Computed values

- AlInP2 (P-4m2), silver-on-aluminum substitution (Ag_Al): r²SCAN (remark: this charge state isn't settled) shortest Ag–P separation, defect charge +1 2.47 Å, displacement of Ag from the lattice site in charge state +1 0.02 Å, shortest Ag–P separation, defect charge 0 2.44 Å, displacement of Ag from the lattice site in charge state 0 0.12 Å
- InAl3P4 (P-43m), Ag on In's site, an ordered alloy: DD-RSH-CAM shortest Ag–P separation, defect charge -2 2.48 Å, displacement of Ag from the lattice site in charge state -2 0.01 Å